Calculated properties

When the band of the Si-O stretch of OH bonded to Si (the higher in wavenumber of 2 such; one mode per cell) at the reacting site before the step Zn-O-H* + Hf(NMe2)4 → Zn-O-Hf(NMe2)3* + HNMe2 (earlier: ZnMe2 binds at O-H and loses Me as CH4, then H2O replaces the grafted group's Me with OH, releasing CH4) on (101) surface of α-cristobalite SiO₂ with 4.9 Q³ silanols/nm² (1.6 nm² surface cell) is calculated with DFT-PBEsol, the mean bond length ⟨r⟩ of the stretching bonds is 1.616 Å.